monoclinic VTiO₄ (No. 14) ((001) in-plane biaxial strain of +1%) was studied in LDA, where its magnetic moment per atom equals 0.2 μB per atom.
trigonal NdLaO₃ (No. 156) ((0001) in-plane biaxial strain of +1.6%) was studied in PBEsol0, where its magnetic moment per atom equals 0.6 μB per atom.
Within PBE+U, orthorhombic Mn₂BiSbO₆ (No. 63) is found to have a magnetic moment per atom of 0.0 μB per atom.
Within PBE+U, trigonal Co₂K₁₄O₉ (No. 147) is found to have a magnetic moment per atom of 0.2 μB per atom.
Within optB86b-vdW, tetragonal ZnSn₂CuO₄ (No. 129) (remark: doubtful) is found to have a magnetic moment per atom of 0.0 μB per atom.
tetragonal SnRh₂V (No. 139) ((001) in-plane biaxial strain of +1%) was studied in PBEsol, where its magnetic moment per atom equals 0.3 μB per atom.
monoclinic Mn₂Fe₂CaO₈ (No. 12) was studied in PBE+U, where its magnetic moment per atom equals 0.0 μB per atom.
Within PBE, hexagonal Fe₃SSe₂ (No. 187) is found to have a magnetic moment per atom of 1.1 μB per atom.
hexagonal SbVSe₄ (No. 194) ((0001) in-plane biaxial strain of -1.2%) was studied in PBE+D3(BJ), where its magnetic moment per atom equals 0.2 μB per atom.
An isolated sheet of NiPS₃ (nickel thiophosphate) was studied in PBEsol+U (remark: not the ground state), where its magnetic moment per atom equals 0.4 μB per atom.
tetragonal AlRuBi₂O₆ (No. 123) was studied in PBE, where its magnetic moment per atom equals 0.1 μB per atom.
tetragonal CrN (chromium mononitride) (No. 139) ((001) in-plane biaxial strain of -4.5%) was studied in LDA, where its magnetic moment per atom equals 0.0 μB per atom.
Within PBE, a sheet of Mn2S2Se (on the lattice of Ti2S2Se) (remark: doubtful) is found to have a magnetic moment per atom of 1.6 μB per atom.
rhombohedral FeLiC₂O₆ (No. 155) (+1.5% [0001] uniaxial strain, lateral dimensions fixed) was studied in PBE+U, where its magnetic moment per atom equals 0.5 μB per atom.
Within BLYP+U, rhombohedral Mn₃CoLi₂O₈ (No. 160) ((0001) in-plane biaxial strain of -1%) is found to have a magnetic moment per atom of 0.4 μB per atom.
Within PBE, trigonal HgMnS₂ (No. 156) (remark: not the ground state) is found to have a magnetic moment per atom of 1.2 μB per atom.